H2TeO4 (Pc)
functional: r²SCAN+rVV10
n(O 2p) per atom summed over filled states: 5.0
barycentre of the filled part of the O 2p band referenced to the valence band edge Ev: -2.70 eV

TlSe-type InGaTe2 (I4/mcm)
functional: r²SCAN+rVV10
n(Te 5s) per atom summed over filled states: 1.7
occupied Te 5s band center relative to the Fermi level: -11.37 eV
n(Te 5p) per atom summed over filled states: 4.2
occupied Te 5p band center relative to the Fermi level: -2.98 eV

Hf3Ta2Ge3 (P63/mcm)
functional: DFT-r2SCAN
n(Hf 5d) per atom summed over filled states: 3.1
occupied Hf 5d band center relative to the Fermi level: -2.56 eV
n(Ta 5d) per atom summed over filled states: 4.1
occupied Ta 5d band center relative to the Fermi level: -2.67 eV
n(Ge 4s) per atom summed over filled states: 1.2
occupied Ge 4s band center relative to the Fermi level: -9.84 eV

Ra3MnSn2O9 (P-3m1)
functional: r²SCAN+U
n(Mn 3d) per atom summed over filled states: 4.8
barycentre of the filled part of the Mn 3d band referenced to the valence band edge Ev: -3.78 eV
n(Sn 5s) per atom summed over filled states: 0.6
barycentre of the filled part of the Sn 5s band referenced to the valence band edge Ev: -6.72 eV
n(Sn 5p) per atom summed over filled states: 0.9
barycentre of the filled part of the Sn 5p band referenced to the valence band edge Ev: -4.11 eV

Mn2PdCuSb2 (R3m)
functional: DFT-r2SCAN
n(Mn 3d) per atom summed over filled states: 5.4
occupied Mn 3d band center relative to the Fermi level: -3.70 eV
n(Pd 4d) per atom summed over filled states: 9.4
occupied Pd 4d band center relative to the Fermi level: -3.99 eV
n(Cu 3d) per atom summed over filled states: 9.7
occupied Cu 3d band center relative to the Fermi level: -3.97 eV

Sc3NiN (Cmcm)
functional: DFT-r2SCAN
n(Sc 3d) per atom summed over filled states: 1.7
occupied Sc 3d band center relative to the Fermi level: -1.95 eV
n(Ni 3d) per atom summed over filled states: 8.9
occupied Ni 3d band center relative to the Fermi level: -1.97 eV
n(N 2p) per atom summed over filled states: 4.3
occupied N 2p band center relative to the Fermi level: -3.90 eV

Ba4PdIn (C2/c)
functional: DFT-r2SCAN
n(In 5p) per atom summed over filled states: 3.5
occupied In 5p band center relative to the Fermi level: -0.77 eV

Tl2Y4Cu4S9 (C2/m)
functional: DFT-r2SCAN
n(S 3p) per atom summed over filled states: 4.8
barycentre of the filled part of the S 3p band referenced to the valence band edge Ev: -3.36 eV

Hf3Ir5 (Cmmm)
functional: DFT-r2SCAN
n(Hf 5d) per atom summed over filled states: 3.0
occupied Hf 5d band center relative to the Fermi level: -3.56 eV
n(Ir 5d) per atom summed over filled states: 7.9
occupied Ir 5d band center relative to the Fermi level: -3.23 eV

Cr2Ru2N (R-3m)
functional: DFT-r2SCAN
n(Cr 3d) per atom summed over filled states: 4.8
occupied Cr 3d band center relative to the Fermi level: -2.67 eV
n(Ru 4d) per atom summed over filled states: 7.2
occupied Ru 4d band center relative to the Fermi level: -2.91 eV
n(N 2p) per atom summed over filled states: 4.1
occupied N 2p band center relative to the Fermi level: -6.05 eV

V6RhAs (Pm-3)
functional: DFT-r2SCAN
n(V 3d) per atom summed over filled states: 4.0
occupied V 3d band center relative to the Fermi level: -1.82 eV
n(Rh 4d) per atom summed over filled states: 8.1
occupied Rh 4d band center relative to the Fermi level: -3.76 eV
n(As 4s) per atom summed over filled states: 1.5
occupied As 4s band center relative to the Fermi level: -12.77 eV

Sc2InPuO8 (Cmmm)
functional: r²SCAN+U
n(Pu 6d) per atom summed over filled states: 1.6
barycentre of the filled part of the Pu 6d band referenced to the valence band edge Ev: -3.68 eV
n(Pu 5f) per atom summed over filled states: 4.7
barycentre of the filled part of the Pu 5f band referenced to the valence band edge Ev: -2.16 eV
n(O 2p) per atom summed over filled states: 4.7
barycentre of the filled part of the O 2p band referenced to the valence band edge Ev: -2.09 eV

CdPu4O12 (C2/m)
functional: r²SCAN+U
n(Cd 4d) per atom summed over filled states: 9.9
barycentre of the filled part of the Cd 4d band referenced to the valence band edge Ev: -7.40 eV
n(Pu 6d) per atom summed over filled states: 1.5
barycentre of the filled part of the Pu 6d band referenced to the valence band edge Ev: -4.13 eV
n(Pu 5f) per atom summed over filled states: 4.8
barycentre of the filled part of the Pu 5f band referenced to the valence band edge Ev: -2.25 eV

CuOsBr6 (C2/m)
functional: r²SCAN+U+rVV10
n(Cu 3d) per atom summed over filled states: 9.5
barycentre of the filled part of the Cu 3d band referenced to the valence band edge Ev: -3.95 eV
n(Os 5d) per atom summed over filled states: 6.3
barycentre of the filled part of the Os 5d band referenced to the valence band edge Ev: -2.75 eV
n(Br 4p) per atom summed over filled states: 5.3
barycentre of the filled part of the Br 4p band referenced to the valence band edge Ev: -2.64 eV

Ba4InP4 (P42/nmc)
functional: r²SCAN+rVV10
n(Ba 5p) per atom summed over filled states: 6.0
occupied Ba 5p band center relative to the Fermi level: -12.73 eV
n(In 5s) per atom summed over filled states: 1.1
occupied In 5s band center relative to the Fermi level: -6.04 eV
n(In 5p) per atom summed over filled states: 2.0
n(P 3p) per atom summed over filled states: 4.5

Pd4Au2Sn (P1)
functional: DFT-r2SCAN
n(Sn 5p) per atom summed over filled states: 2.5
occupied Sn 5p band center relative to the Fermi level: -4.30 eV

Sc4Ru3Sn (R-3m)
functional: DFT-r2SCAN
n(Sn 5p) per atom summed over filled states: 3.2
occupied Sn 5p band center relative to the Fermi level: -2.93 eV

Cs3Rb3NiF8 (R-3m)
functional: r²SCAN+U
n(F 2p) per atom summed over filled states: 5.8
barycentre of the filled part of the F 2p band referenced to the valence band edge Ev: -1.83 eV

C9H11BO4 (P-1)
functional: r²SCAN+rVV10
n(C 2p) per atom summed over filled states: 2.7
barycentre of the filled part of the C 2p band referenced to the valence band edge Ev: -5.04 eV
n(H 1s) per atom summed over filled states: 0.6
barycentre of the filled part of the H 1s band referenced to the valence band edge Ev: -5.46 eV
n(B 2p) per atom summed over filled states: 1.3
barycentre of the filled part of the B 2p band referenced to the valence band edge Ev: -5.00 eV

Gd3Ni2Rh2Si4 (Immm)
functional: DFT-r2SCAN
n(Rh 4d) per atom summed over filled states: 8.4
occupied Rh 4d band center relative to the Fermi level: -3.30 eV
n(Si 3p) per atom summed over filled states: 2.9
occupied Si 3p band center relative to the Fermi level: -3.18 eV

Mn2SnS4 (P2/m)
functional: DFT-r2SCAN
n(Mn 3d) per atom summed over filled states: 5.3
occupied Mn 3d band center relative to the Fermi level: -3.37 eV
n(Sn 5s) per atom summed over filled states: 1.6
occupied Sn 5s band center relative to the Fermi level: -6.14 eV
n(Sn 5p) per atom summed over filled states: 1.7
n(S 3p) per atom summed over filled states: 4.8

Ag2Ga4Al (R-3m)
functional: DFT-r2SCAN
n(Al 3p) per atom summed over filled states: 1.9
occupied Al 3p band center relative to the Fermi level: -4.94 eV

Ba2FeNbO6 (P-3m1)
functional: r²SCAN+U
n(Ba 5p) per atom summed over filled states: 5.9
barycentre of the filled part of the Ba 5p band referenced to the valence band edge Ev: -10.73 eV
n(Fe 3d) per atom summed over filled states: 5.7
barycentre of the filled part of the Fe 3d band referenced to the valence band edge Ev: -5.61 eV
n(Nb 4d) per atom summed over filled states: 2.6
barycentre of the filled part of the Nb 4d band referenced to the valence band edge Ev: -3.68 eV

MgPd2Sn2 (Pmmn)
functional: DFT-r2SCAN
n(Pd 4d) per atom summed over filled states: 9.4
occupied Pd 4d band center relative to the Fermi level: -3.55 eV
n(Sn 5s) per atom summed over filled states: 1.5
occupied Sn 5s band center relative to the Fermi level: -7.62 eV
n(Sn 5p) per atom summed over filled states: 2.8
occupied Sn 5p band center relative to the Fermi level: -3.33 eV

Ba2Pt3O8 (C2/m)
functional: DFT-r2SCAN
n(Ba 5p) per atom summed over filled states: 5.9
barycentre of the filled part of the Ba 5p band referenced to the valence band edge Ev: -11.86 eV
n(Pt 5d) per atom summed over filled states: 7.6
barycentre of the filled part of the Pt 5d band referenced to the valence band edge Ev: -4.22 eV
n(O 2p) per atom summed over filled states: 5.0
barycentre of the filled part of the O 2p band referenced to the valence band edge Ev: -4.06 eV

YPtCrO6 (P-31c)
functional: DFT-r2SCAN
n(O 2p) per atom summed over filled states: 4.8
occupied O 2p band center relative to the Fermi level: -3.67 eV

Mg2ZnGa (P4/mmm)
functional: DFT-r2SCAN
n(Zn 3d) per atom summed over filled states: 10
occupied Zn 3d band center relative to the Fermi level: -7.62 eV
n(Ga 4s) per atom summed over filled states: 1.7
occupied Ga 4s band center relative to the Fermi level: -6.25 eV
n(Ga 4p) per atom summed over filled states: 3.4
occupied Ga 4p band center relative to the Fermi level: -2.82 eV

La6Mg5Sb (Cmmm)
functional: DFT-r2SCAN
n(Sb 5p) per atom summed over filled states: 3.7
occupied Sb 5p band center relative to the Fermi level: -2.63 eV

Cs2AgGa3F12 (R-3m)
functional: DFT-r2SCAN
n(Ga 4p) per atom summed over filled states: 0.6
barycentre of the filled part of the Ga 4p band referenced to the valence band edge Ev: -5.78 eV
n(F 2p) per atom summed over filled states: 5.6
barycentre of the filled part of the F 2p band referenced to the valence band edge Ev: -4.11 eV

C15H15ClF3NO3S (P-1)
functional: r²SCAN+rVV10
n(N 2p) per atom summed over filled states: 3.7
barycentre of the filled part of the N 2p band referenced to the valence band edge Ev: -6.11 eV
n(S 3p) per atom summed over filled states: 3.7
barycentre of the filled part of the S 3p band referenced to the valence band edge Ev: -3.62 eV
n(Cl 3p) per atom summed over filled states: 5.1
barycentre of the filled part of the Cl 3p band referenced to the valence band edge Ev: -3.50 eV

CsSc2Cl7 (P21/m)
functional: r²SCAN+rVV10
n(Cs 5p) per atom summed over filled states: 6.0
barycentre of the filled part of the Cs 5p band referenced to the valence band edge Ev: -5.74 eV
n(Sc 3d) per atom summed over filled states: 1.5
n(Cl 3p) per atom summed over filled states: 5.5
barycentre of the filled part of the Cl 3p band referenced to the valence band edge Ev: -1.46 eV

YPt2Zn3 (P6/mmm)
functional: DFT-r2SCAN
n(Y 4d) per atom summed over filled states: 2.3
occupied Y 4d band center relative to the Fermi level: -2.60 eV
n(Pt 5d) per atom summed over filled states: 9.2
occupied Pt 5d band center relative to the Fermi level: -3.43 eV
n(Zn 3d) per atom summed over filled states: 10
occupied Zn 3d band center relative to the Fermi level: -7.54 eV